Relaxed structures from a DFT study of these cases:
- C on O's site with added H near the interface of amorphous HfO2 on amorphous InGa3Zn2O8
- C on O's site near the interface of amorphous HfO2 on amorphous InGa3Zn2O8

They can include metastable forms and reference structures, such as a clean host or a free molecule. Learned potentials proposed many of the starting structures, and made any amorphous part.

A periodic cell (CGa30Hf40In10O159Zn20), relaxed in r2SCAN:
260
Lattice="11 0 0 0 11 0 0 0 25.96" pbc="T T T"
O 6.216 8.463 0.034
Ga 0.808 4.884 0.173
O 0.593 1.3 0.373
Ga 1.774 9.416 0.588
O 4.476 5.758 0.702
O 4.205 10.984 0.656
O 10.243 5.905 0.92
O 0.405 8.186 0.914
O 3.381 8.464 0.947
Zn 4.74 1.867 0.968
In 9.757 2.391 1.078
O 7.797 9.945 1.284
O 1.78 5.609 1.631
Zn 7.294 0.813 1.692
O 7.163 5.875 1.679
Zn 7.048 8.009 1.784
Zn 5.669 4.571 1.945
In 9.835 9.818 1.905
O 1.048 10.405 2.011
O 6.23 2.608 2.07
Ga 4.435 9.772 2.107
Ga 1.386 1.289 2.166
O 3.143 2.005 2.192
O 0.555 3.033 2.284
Ga 0.517 6.872 2.323
O 8.979 7.819 2.408
O 9.034 3.827 2.49
Zn 2.509 3.852 2.526
Ga 8.903 5.731 2.481
In 3.436 6.725 2.507
O 9.242 0.905 2.61
O 5.806 10.998 2.849
O 5.187 8.03 2.854
O 4.197 4.722 3.202
O 1.71 7.942 3.258
Zn 7.6 3.018 3.382
O 10.581 5.852 3.543
O 3.353 10.282 3.53
Zn 4.089 1.109 3.749
Ga 10.993 4.041 3.78
Ga 1.547 9.736 3.888
O 1.111 0.851 4.101
O 10.401 9.627 4.081
O 8.17 6.054 4.267
O 1.745 4.152 4.41
Ga 6.657 10.499 4.383
In 9.048 7.961 4.554
In 9.995 0.79 4.671
O 3.501 6.58 4.718
Ga 5.439 7.585 4.672
O 7.004 8.741 4.719
O 10.101 3.003 5.039
O 6.859 3.433 5.025
Ga 3.431 4.579 5.016
O 3.776 2.595 5.162
O 7.981 0.43 5.286
O 5.411 0.3 5.547
Ga 7.364 5.085 5.552
O 5.934 6.187 5.771
In 2.01 1.488 5.94
Zn 5.496 2.43 5.884
O 1.826 9.544 5.876
O 4.585 8.303 6.272
Ga 3.129 7.027 6.451
O 9.713 7.968 6.512
O 10.713 0.362 6.649
Zn 0.027 9.366 6.744
Ga 4.475 10.117 6.714
C 2.571 10.52 6.719
Ga 10.485 3.521 6.774
O 3.523 5.141 6.89
Ga 7.123 0.424 6.973
O 1.185 2.909 7.178
O 8.105 5.086 7.246
O 10.677 5.294 7.172
Zn 5.866 7.205 7.399
O 6.433 2.077 7.52
Ga 9.244 6.562 7.624
O 1.988 7.457 7.794
O 5.999 10.135 7.833
O 9.402 2.51 7.873
O 8.379 10.765 8.164
Ga 9.947 0.744 8.306
O 7.531 7.498 8.31
Zn 0.972 5.836 8.39
Ga 2.127 10.315 8.636
In 7.743 3.522 8.657
Ga 4.104 4.758 8.707
O 0.298 9.777 8.735
Zn 1.69 2.657 8.935
O 4.563 6.753 8.871
Ga 7.533 9.274 8.898
O 3.729 2.92 8.991
Zn 5.386 1.789 9.135
O 5.971 4.612 9.331
O 10.225 6.824 9.285
Ga 2.863 7.449 9.511
O 3.416 9.246 9.562
O 2.426 5.483 9.678
O 1.909 0.766 9.775
O 7.104 2.078 10.14
Ga 10.734 8.634 10.074
O 9.897 1.022 10.188
In 6.308 6.563 10.157
O 8.96 9.204 10.267
O 6.367 8.886 10.379
O 4.758 0.646 10.5
O 8.828 4.14 10.508
O 1.195 3.101 10.729
O 1.356 7.796 10.656
Ga 4.768 9.848 10.714
Ga 9.52 5.851 10.75
Ga 8.233 0.892 11.021
Zn 0.55 0.376 11.096
In 3.246 1.945 11.096
O 8.062 6.795 11.241
Ga 1.884 4.761 11.45
Zn 7.281 3.458 11.629
O 3.596 3.951 11.652
O 10.982 5.246 11.688
Ga 7.878 8.774 11.727
O 5.064 6.651 11.843
O 0.152 9.596 11.899
In 10.282 3.063 11.965
O 7.557 10.656 12.208
O 4.528 9.357 12.426
O 8.349 2.034 12.536
Ga 4.731 5.025 12.526
Ga 1.142 8.013 12.529
O 0.06 1.273 12.8
O 2.123 6.288 12.841
O 2.859 0.914 12.865
O 6.251 4.128 13
Zn 5.664 7.986 13.21
O 1.357 3.707 13.3
O 10.57 7.345 13.372
O 7.558 8.223 13.421
Zn 10.407 10.43 13.456
Zn 3.437 10.195 13.66
O 9.746 4.109 13.81
Hf 0.249 5.463 13.861
Hf 7.41 0.773 14.092
Hf 1.626 1.932 14.074
O 2.105 8.584 14.088
O 4.289 5.21 14.365
Zn 8.929 7.428 14.539
O 5.739 1.999 14.717
Hf 3.165 6.881 14.732
O 8.944 10.66 14.707
O 4.904 7.905 14.983
Hf 5.721 3.986 15.061
O 0.546 10.766 15.056
O 8.473 2.106 15.347
O 6.116 10.582 15.273
O 1.652 5.617 15.372
O 3.079 2.436 15.485
O 3.281 10.568 15.536
O 7.322 5.029 15.591
O 10.064 5.919 15.594
O 0.442 2.177 15.724
Hf 9.123 4.056 15.806
Hf 9.968 0.837 16.087
Hf 4.612 0.952 16.124
O 7.954 7.851 16.163
Hf 1.55 9.432 16.17
Hf 6.168 8.835 16.426
O 2.684 7.638 16.616
O 10.98 8.077 16.699
O 5.397 3.953 17.047
Hf 1.839 2.976 17.136
O 10.95 4.091 17.052
Hf 0.669 6.174 17.075
O 10.132 10.366 17.48
O 5.966 1.21 17.608
O 5.478 7.177 17.564
O 8.438 4.259 17.728
Hf 9.132 8.48 17.744
Hf 6.847 5.611 17.809
O 9.537 1.822 17.864
O 3.503 1.856 17.88
O 4.934 9.718 17.896
O 7.49 9.684 17.89
O 2.154 10.063 17.905
O 2.174 4.811 18.01
Hf 3.678 8.078 18.439
O 1.059 1.761 18.54
O 8.233 6.836 18.693
Hf 5.275 2.831 18.807
Hf 10.055 3.637 18.903
O 10.745 5.756 18.905
O 1.653 7.513 19.002
Hf 10.079 0.408 19.235
Hf 6.413 10.935 19.206
Hf 2.683 0.488 19.314
O 6.097 4.749 19.438
O 10.129 8.434 19.544
O 3.832 6.435 19.657
O 6.918 2.092 19.801
Hf 1.777 5.617 19.918
O 4.633 0.933 19.981
O 3.275 9.42 20.092
O 8.364 10.803 20.098
O 0.777 10.783 20.177
O 0.736 3.889 20.316
O 8.872 4.521 20.293
O 9.877 2.067 20.439
O 4.183 3.441 20.434
Hf 9.451 6.505 20.456
Hf 0.958 8.769 20.515
O 6.133 9.754 20.912
O 2.368 1.591 21.125
Hf 4.728 5.329 21.182
Hf 7.579 3.28 21.279
O 0.393 6.784 21.274
O 8.048 7.699 21.322
Hf 0.563 2.275 21.52
O 2.652 5.598 21.742
Hf 8.091 9.648 21.797
Hf 4.372 9.06 21.868
O 10.26 9.462 21.933
Hf 4.199 2.02 22.008
O 6.621 4.923 21.994
O 5.275 7.193 21.998
O 2.277 8.444 22.136
O 6.211 2.158 22.517
O 9.111 5.747 22.514
O 4.242 10.979 22.529
O 8.699 2.799 22.904
O 4.223 3.983 22.905
Hf 7.207 6.711 22.953
O 0.493 3.474 23.111
Hf 1.62 6.774 23.072
O 0.422 0.947 23.229
O 7.11 8.76 23.452
O 8.649 10.782 23.464
Hf 10.662 10.159 23.735
Hf 9.673 4.345 23.819
O 3.154 1.727 24.024
O 0.368 8.226 23.986
O 4.232 8.928 24.018
Hf 7.085 2.229 24.41
O 3.076 6.367 24.406
O 0.274 5.805 24.49
O 5.767 6.009 24.465
Hf 3.903 10.865 24.563
O 6.07 0.34 24.737
Hf 1.255 2.178 24.676
Hf 4.108 4.504 24.79
O 8.403 6.776 24.758
O 8.006 3.999 24.98
O 1.896 10.316 24.962
Hf 7.501 9.951 25.122
O 5.404 3.031 25.409
Hf 10.175 7.396 25.384
Hf 4.592 7.479 25.382
O 9.6 9.447 25.442
O 10.652 3.503 25.507
O 2.3 3.836 25.508
Zn 7.22 5.549 25.772
O 8.223 1.339 25.895

A periodic cell (CGa30Hf40In10O159Zn20), relaxed in r2SCAN:
260
Lattice="11 0 0 0 11 0 0 0 25.96" pbc="T T T"
O 6.288 8.409 0.032
Ga 0.873 4.861 0.232
O 0.629 1.335 0.35
Ga 1.853 9.376 0.562
O 4.293 10.988 0.663
O 4.538 5.752 0.77
O 0.548 8.098 0.851
Zn 4.796 1.898 0.953
O 10.295 5.857 0.975
O 3.465 8.459 0.985
In 9.76 2.431 1.077
O 7.756 9.963 1.312
Zn 7.304 0.851 1.682
O 1.851 5.578 1.718
O 7.218 5.895 1.716
Zn 7.146 8 1.778
In 9.861 9.841 1.813
O 1.09 10.413 1.929
Ga 1.429 1.33 2.093
O 3.179 2.048 2.123
O 6.245 2.624 2.145
Zn 5.715 4.587 2.081
Ga 4.506 9.786 2.112
O 0.602 3.076 2.312
Ga 0.548 6.853 2.311
O 9.129 7.842 2.346
O 9.395 0.848 2.494
O 8.955 3.739 2.548
Ga 8.937 5.621 2.507
In 3.487 6.775 2.602
Zn 2.63 3.85 2.658
O 5.821 0.045 2.935
O 5.253 8.089 2.919
O 1.718 7.974 3.251
O 4.227 4.858 3.378
O 3.388 10.268 3.511
Zn 7.624 2.832 3.608
O 10.636 5.833 3.583
Zn 4.176 1.107 3.658
Ga 1.557 9.802 3.753
Ga 0.121 4.05 3.85
O 1.206 0.835 4.049
O 10.52 9.639 4.072
O 8.212 6.093 4.264
Ga 6.812 10.651 4.411
In 9.249 7.914 4.484
In 10.122 0.808 4.553
O 1.844 4.023 4.574
O 7.295 8.909 4.632
Ga 5.724 7.893 4.703
O 8.038 0.977 4.914
O 3.177 6.646 4.915
O 10.163 2.985 5.008
O 3.847 2.286 5.084
O 6.746 3.533 5.108
Ga 3.407 4.832 5.172
Ga 7.293 5.183 5.522
O 5.875 6.341 5.611
O 5.87 0.179 5.891
In 2.079 1.535 5.904
O 1.946 9.53 5.898
Zn 5.205 2.981 6.186
Ga 2.831 7.863 6.168
O 4.66 8.524 6.209
O 9.808 7.87 6.468
O 10.65 0.288 6.561
Ga 7.421 1.053 6.736
Zn 10.99 9.363 6.705
Ga 10.383 3.393 6.791
C 2.65 10.593 6.804
O 4.097 4.508 6.875
Ga 4.61 10.295 6.909
O 1.052 2.758 7.248
O 10.473 5.147 7.278
O 7.883 5.195 7.29
Zn 5.628 7.056 7.367
O 6.307 2.26 7.578
O 9.067 2.303 7.589
Ga 9.082 6.618 7.635
O 1.975 7.408 7.72
O 8.208 10.746 7.833
Ga 9.858 0.564 8.239
O 7.351 7.633 8.175
Zn 0.876 5.839 8.281
O 5.613 10.345 8.473
In 7.655 3.563 8.68
O 0.231 9.806 8.684
Ga 2.098 10.303 8.682
Ga 4.146 4.602 8.805
Ga 7.302 9.398 8.824
O 4.491 6.628 8.87
Zn 1.683 2.597 8.982
Zn 5.454 1.384 9.133
O 3.713 2.784 9.099
O 10.132 6.87 9.226
Ga 2.78 7.368 9.465
O 5.959 4.58 9.58
O 2.326 5.424 9.594
O 3.305 9.162 9.607
O 1.918 0.719 9.843
Ga 10.626 8.666 10.035
O 9.87 0.991 10.064
O 7.125 1.99 10.085
O 8.844 9.314 10.135
In 6.257 6.611 10.171
O 6.321 8.822 10.444
O 8.809 4.125 10.451
O 1.235 7.763 10.602
O 1.109 3.08 10.745
Ga 9.496 5.84 10.693
Ga 4.718 9.822 10.668
O 4.804 0.639 10.767
Ga 8.259 0.872 11.014
Zn 0.5 0.41 11.096
In 3.274 1.948 11.134
O 8.074 6.831 11.169
Ga 1.809 4.752 11.412
Zn 7.159 3.41 11.537
O 3.527 3.987 11.637
O 10.93 5.262 11.678
Ga 7.859 8.786 11.673
O 5.032 6.649 11.863
O 0.053 9.592 11.851
In 10.223 3.097 11.992
O 7.61 10.651 12.226
O 4.427 9.302 12.392
O 8.313 2.061 12.501
Ga 4.694 5.022 12.518
Ga 1.094 8.015 12.483
O 10.976 1.267 12.791
O 2.074 6.298 12.812
O 2.78 0.92 12.885
O 6.208 4.096 12.973
Zn 5.636 8.02 13.192
O 1.292 3.711 13.305
O 10.539 7.366 13.378
O 7.537 8.213 13.372
Zn 10.357 10.413 13.452
Zn 3.406 10.209 13.627
O 9.703 4.146 13.813
Hf 0.224 5.49 13.86
Hf 7.387 0.783 14.084
Hf 1.548 1.931 14.075
O 2.053 8.59 14.067
O 4.269 5.215 14.366
Zn 8.892 7.444 14.514
O 5.705 2.006 14.717
Hf 3.147 6.903 14.7
O 8.908 10.661 14.722
Hf 5.721 4 15.041
O 4.89 7.915 14.981
O 0.518 10.786 15.048
O 8.444 2.115 15.339
O 6.101 10.592 15.268
O 1.641 5.64 15.358
O 3.013 2.409 15.489
O 3.278 10.554 15.521
O 7.318 5.04 15.587
O 10.06 5.927 15.608
O 0.375 2.198 15.732
Hf 9.123 4.062 15.807
Hf 9.928 0.839 16.093
Hf 4.586 0.957 16.117
O 7.945 7.869 16.152
Hf 1.543 9.446 16.151
Hf 6.154 8.842 16.416
O 2.675 7.648 16.602
O 10.976 8.092 16.704
O 5.396 3.947 17.034
Hf 1.816 2.977 17.138
O 10.949 4.105 17.064
Hf 0.673 6.19 17.07
O 10.116 10.373 17.49
O 5.946 1.202 17.609
O 5.471 7.179 17.558
O 8.432 4.265 17.727
Hf 9.126 8.483 17.741
Hf 6.842 5.617 17.799
O 9.515 1.827 17.875
O 3.49 1.866 17.888
O 4.926 9.714 17.903
O 7.481 9.686 17.895
O 2.15 10.072 17.896
O 2.177 4.813 18.01
Hf 3.673 8.079 18.427
O 1.038 1.76 18.547
O 8.234 6.839 18.686
Hf 5.272 2.834 18.797
Hf 10.048 3.643 18.901
O 10.751 5.762 18.91
O 1.654 7.512 18.997
Hf 10.079 0.413 19.24
Hf 6.409 10.934 19.21
Hf 2.676 0.486 19.314
O 6.083 4.76 19.427
O 10.134 8.436 19.546
O 3.835 6.448 19.67
O 6.916 2.094 19.795
Hf 1.782 5.618 19.917
O 4.629 0.927 19.988
O 3.266 9.415 20.097
O 8.365 10.802 20.109
O 0.779 10.783 20.181
O 0.734 3.893 20.318
O 8.864 4.528 20.284
O 4.19 3.44 20.437
Hf 9.464 6.507 20.448
O 9.862 2.075 20.454
Hf 0.969 8.767 20.517
O 6.141 9.748 20.93
O 2.367 1.6 21.129
Hf 4.743 5.327 21.175
Hf 7.603 3.264 21.278
O 0.409 6.789 21.279
O 8.054 7.693 21.322
Hf 0.56 2.284 21.52
O 2.661 5.59 21.748
Hf 8.106 9.636 21.803
Hf 4.377 9.045 21.873
O 10.272 9.472 21.935
Hf 4.21 2.012 21.999
O 6.641 4.91 21.99
O 5.296 7.182 22.016
O 2.291 8.439 22.157
O 6.227 2.145 22.509
O 9.138 5.74 22.499
O 4.24 10.966 22.528
O 8.708 2.816 22.928
O 4.243 3.978 22.91
Hf 7.237 6.689 22.957
O 0.488 3.484 23.115
Hf 1.642 6.763 23.083
O 0.444 0.942 23.234
O 7.181 8.726 23.483
O 8.678 10.767 23.49
Hf 10.677 10.157 23.738
Hf 9.679 4.377 23.856
O 3.181 1.726 24.026
O 0.344 8.209 23.972
O 4.291 8.92 24.04
Hf 7.12 2.217 24.396
O 3.114 6.37 24.425
O 0.323 5.799 24.531
O 5.798 5.98 24.483
Hf 3.941 10.863 24.56
O 6.099 0.324 24.709
Hf 1.283 2.205 24.655
Hf 4.151 4.497 24.79
O 8.469 6.664 24.764
O 8.035 3.968 25.031
O 1.951 10.289 24.953
Hf 7.515 9.95 25.139
O 5.445 3.02 25.397
Hf 10.212 7.369 25.408
Hf 4.634 7.458 25.409
O 10.683 3.519 25.523
O 2.339 3.844 25.504
O 9.633 9.437 25.503
Zn 7.222 5.513 25.812
O 8.233 1.319 25.895

A periodic cell (CGa30Hf40In10O159Zn20, charge +2), relaxed in r2SCAN:
260
Lattice="11 0 0 0 11 0 0 0 25.96" pbc="T T T"
O 6.185 8.476 0.042
Ga 0.822 4.902 0.129
O 0.587 1.313 0.353
Ga 1.779 9.399 0.503
O 4.477 5.778 0.699
O 4.179 10.993 0.653
Zn 4.745 1.863 0.941
O 10.233 5.917 0.929
O 0.416 8.182 0.894
O 3.375 8.462 0.93
In 9.773 2.397 1.07
O 7.774 9.953 1.276
O 1.777 5.602 1.622
Zn 7.283 0.814 1.66
O 7.18 5.863 1.66
Zn 7.041 8.018 1.762
In 9.819 9.83 1.822
Zn 5.668 4.568 1.855
O 1.05 10.406 1.934
O 6.242 2.615 2.05
Ga 1.412 1.285 2.082
Ga 4.436 9.76 2.07
O 3.16 1.997 2.209
O 0.598 3.034 2.289
Ga 0.517 6.871 2.288
Zn 2.532 3.865 2.417
O 8.976 7.846 2.41
Ga 8.899 5.761 2.459
In 3.453 6.742 2.465
O 9.273 0.889 2.619
O 9.114 3.833 2.59
O 5.795 10.99 2.834
O 5.197 8.028 2.851
O 4.202 4.729 3.147
O 1.722 7.912 3.248
Zn 7.575 3.029 3.349
O 3.333 10.221 3.52
O 10.593 5.897 3.558
Zn 4.103 1.041 3.746
Ga 10.903 4.075 3.69
Ga 1.515 9.719 3.698
O 1.145 0.818 4.058
O 10.495 9.608 4.075
O 8.173 6.044 4.258
O 1.765 4.143 4.423
Ga 6.646 10.495 4.372
In 9.078 7.94 4.535
In 9.997 0.713 4.669
O 3.508 6.577 4.729
Ga 5.465 7.585 4.659
O 7.023 8.745 4.726
Ga 3.55 4.639 4.939
O 6.887 3.403 5.029
O 3.807 2.62 5.119
O 10.358 2.932 5.083
O 7.961 0.432 5.287
In 1.728 2.27 5.412
O 5.316 0.3 5.46
Ga 7.37 5.069 5.542
O 5.927 6.159 5.748
Zn 5.507 2.398 5.886
O 1.83 9.738 6.041
O 4.618 8.278 6.276
Ga 3.232 6.903 6.526
O 9.721 7.924 6.495
O 10.684 0.334 6.667
Ga 4.577 10.101 6.684
Zn 10.849 9.402 6.845
Ga 10.417 3.534 6.866
O 3.572 5.046 6.871
C 2.601 10.158 6.929
Ga 7.224 0.447 7.015
O 8.129 5.053 7.229
O 10.691 5.29 7.213
O 1.101 2.805 7.257
Zn 5.921 7.171 7.389
O 6.423 2.048 7.521
Ga 9.24 6.548 7.649
O 9.309 2.463 7.84
O 2.035 7.438 7.784
O 6.059 10.156 7.795
O 8.44 10.71 8.173
Ga 9.967 0.754 8.345
O 7.56 7.484 8.307
Zn 0.951 5.874 8.463
In 7.707 3.519 8.687
Ga 4.115 4.714 8.729
O 4.575 6.72 8.82
O 0.256 9.748 8.786
Ga 2.076 10.226 8.844
Ga 7.558 9.251 8.928
Zn 1.757 2.606 8.962
O 3.749 2.884 8.996
Zn 5.384 1.743 9.148
O 5.968 4.604 9.341
O 10.223 6.819 9.311
Ga 2.895 7.4 9.538
O 3.468 9.197 9.575
O 2.447 5.463 9.688
O 1.903 0.732 9.844
O 7.094 2.048 10.142
Ga 10.71 8.616 10.15
O 9.897 1.031 10.206
In 6.292 6.551 10.176
O 8.944 9.194 10.306
O 6.363 8.865 10.371
O 4.736 0.618 10.509
O 8.815 4.127 10.501
O 1.211 3.071 10.736
O 1.379 7.807 10.656
Ga 9.506 5.832 10.78
Ga 4.789 9.831 10.763
Ga 8.228 0.88 11.046
Zn 0.532 0.387 11.165
In 3.259 1.927 11.162
O 8.047 6.784 11.244
Ga 1.883 4.721 11.484
Zn 7.275 3.445 11.645
O 3.61 3.936 11.651
O 10.979 5.218 11.683
O 5.018 6.655 11.825
Ga 7.864 8.762 11.764
O 0.142 9.574 11.915
In 10.274 3.056 11.992
O 7.537 10.639 12.219
O 8.331 2.026 12.543
Ga 4.719 5.029 12.54
Ga 1.146 7.984 12.546
O 4.541 9.345 12.462
O 0.009 1.259 12.831
O 2.119 6.262 12.845
O 2.815 0.864 12.881
O 6.256 4.158 12.994
Zn 5.656 7.952 13.236
O 1.342 3.674 13.298
O 10.556 7.316 13.351
O 7.549 8.187 13.446
Zn 10.389 10.392 13.487
Zn 3.433 10.165 13.694
O 9.73 4.108 13.816
Hf 0.245 5.445 13.871
Hf 7.389 0.769 14.113
Hf 1.592 1.891 14.106
O 2.091 8.568 14.098
O 4.291 5.209 14.374
Zn 8.91 7.368 14.565
O 5.716 2.004 14.712
O 8.929 10.65 14.724
Hf 3.156 6.873 14.756
O 4.891 7.9 14.998
Hf 5.741 3.993 15.062
O 0.56 10.803 15.052
O 6.096 10.584 15.27
O 8.444 2.103 15.355
O 1.647 5.599 15.382
O 3.042 2.411 15.492
O 7.341 5.032 15.591
O 10.063 5.912 15.595
O 3.269 10.553 15.559
O 0.391 2.215 15.728
Hf 9.132 4.04 15.825
Hf 9.95 0.844 16.092
Hf 4.595 0.952 16.129
O 7.935 7.823 16.189
Hf 1.526 9.441 16.191
Hf 6.164 8.843 16.432
O 2.662 7.641 16.625
O 10.963 8.078 16.691
O 5.394 3.981 17.038
Hf 1.827 2.99 17.142
O 10.949 4.108 17.075
Hf 0.668 6.182 17.082
O 10.165 10.372 17.477
O 5.964 1.234 17.597
O 5.469 7.2 17.576
O 8.436 4.275 17.74
Hf 9.13 8.491 17.744
Hf 6.854 5.641 17.8
O 9.526 1.832 17.863
O 3.5 1.871 17.883
O 4.935 9.745 17.895
O 7.502 9.715 17.867
O 2.148 10.057 17.923
O 2.177 4.821 18.017
Hf 3.673 8.098 18.438
O 1.054 1.77 18.545
O 8.235 6.854 18.708
Hf 5.277 2.856 18.791
Hf 10.049 3.651 18.914
O 10.745 5.772 18.916
O 1.649 7.525 19.006
Hf 10.08 0.419 19.231
Hf 6.412 10.954 19.187
Hf 2.687 0.5 19.311
O 6.098 4.774 19.429
O 10.128 8.454 19.544
O 3.83 6.457 19.656
O 6.915 2.114 19.796
Hf 1.779 5.63 19.917
O 4.639 0.951 19.981
O 3.28 9.438 20.094
O 8.359 10.818 20.091
O 0.776 10.807 20.189
O 0.737 3.901 20.32
O 8.88 4.54 20.317
O 9.873 2.078 20.437
O 4.182 3.459 20.418
Hf 9.454 6.524 20.457
Hf 0.958 8.79 20.506
O 6.131 9.76 20.887
O 2.38 1.593 21.124
Hf 4.735 5.345 21.157
Hf 7.579 3.29 21.272
O 0.391 6.803 21.281
O 8.05 7.717 21.329
Hf 0.574 2.276 21.496
O 2.658 5.615 21.741
Hf 8.078 9.666 21.781
Hf 4.381 9.073 21.853
O 10.249 9.481 21.928
Hf 4.216 2.029 21.976
O 6.625 4.938 21.988
O 5.272 7.202 21.997
O 2.276 8.464 22.133
O 6.22 2.172 22.53
O 4.272 10.993 22.525
O 9.107 5.772 22.55
O 8.703 2.792 22.902
O 4.227 3.987 22.886
Hf 7.197 6.728 22.939
O 0.516 3.476 23.106
Hf 1.622 6.797 23.05
O 0.417 0.96 23.216
O 7.052 8.789 23.428
O 8.638 10.78 23.474
Hf 10.653 10.179 23.718
Hf 9.691 4.329 23.788
O 3.167 1.747 24.019
O 0.364 8.248 23.988
O 4.21 8.942 24.012
Hf 7.1 2.251 24.406
O 3.06 6.36 24.412
O 0.267 5.821 24.485
O 5.759 6.008 24.457
Hf 3.919 10.885 24.54
Hf 1.269 2.183 24.645
O 6.084 0.359 24.769
Hf 4.108 4.505 24.755
O 8.361 6.884 24.777
O 1.896 10.351 24.924
O 8.024 4.029 24.968
Hf 7.487 9.933 25.096
Hf 4.586 7.481 25.342
O 5.414 3.058 25.421
Hf 10.167 7.408 25.363
O 10.659 3.519 25.506
O 2.314 3.83 25.527
O 9.61 9.479 25.469
Zn 7.234 5.58 25.739
O 8.238 1.388 25.92
